Computed values

C10H8BrSb3O2 (space group P21/m) by r²SCAN+D3(BJ) => first-shell ⟨d⟩ at the Sb site 2.014 Å
MnCu4Cd5 intermetallic (space group P4/mmm) by DFT (LDA) => net magnetization 0.3 Bohr magnetons per atom